## ordered Hf0.8Zr0.2 [#87]
SevenNet-l3i5 (machine-learned potential) results
remark: without LO-TO splitting
top zone-centre optical mode: 110 cm⁻¹